Q: What does DD-r2SCANH with spin-orbit coupling give for rhombohedral KIO$_{3}$?
A: The E$_{g}$^dir − E$_{g}$ (DD-r2SCANH) is 0.00 eV.

Task: estimate the DD-r2SCANH result for BeSiO$_{3}$ (I$\bar{4}$2d).
Answer: E$_{g}$^dir − E$_{g}$ (DD-r2SCANH) 0.00 eV

Task: estimate the DD-r2SCANH with spin-orbit coupling result for NaLuHgF6 (P3).
Answer: E$_{g}$^dir − E$_{g}$ (DD-r2SCANH) 0.23 eV

Task: estimate the DD-r2SCANH with spin-orbit coupling result for ZnP$_{2}$O$_{6}$ (P1).
Answer: E$_{g}$^dir − E$_{g}$ (DD-r2SCANH) 0.00 eV

Task: estimate the DD-r2SCANH with spin-orbit coupling result for Li$_{2}$HgO$_{2}$ (R$\bar{3}$m).
Answer: E$_{g}$^dir − E$_{g}$ (DD-r2SCANH) 0.50 eV

Q: What does DD-r2SCANH with spin-orbit coupling give for CsBeF3 (Cmc21)?
A: The E$_{g}$^dir − E$_{g}$ (DD-r2SCANH) is 0.15 eV.

Q: What does DD-r2SCANH with spin-orbit coupling give for LiAgIn$_{2}$Te$_{4}$ (I$\bar{4}$)?
A: The E$_{g}$^dir − E$_{g}$ (DD-r2SCANH) is 0.00 eV.

Q: What does DD-r2SCANH give for Be$_{3}$(BO$_{3}$)F$_{3}$ (Cmc2$_{1}$)?
A: The E$_{g}$^dir − E$_{g}$ (DD-r2SCANH) is 0.00 eV.

Q: What does DD-r2SCANH with spin-orbit coupling give for BaHgO$_{2}$ (P6$_{3}$/mmc)?
A: The E$_{g}$^dir − E$_{g}$ (DD-r2SCANH) is 0.23 eV.

Q: What does DD-r2SCANH with spin-orbit coupling give for LuOF (R$\bar{3}$m)?
A: The E$_{g}$^dir − E$_{g}$ (DD-r2SCANH) is 0.07 eV.

Task: estimate the DD-r2SCANH result for Li3PS4 (P-43m).
Answer: E$_{g}$^dir − E$_{g}$ (DD-r2SCANH) 0.24 eV

Q: What does DD-r2SCANH with spin-orbit coupling give for K3As5O9 (P31m)?
A: The E$_{g}$^dir − E$_{g}$ (DD-r2SCANH) is 0.02 eV.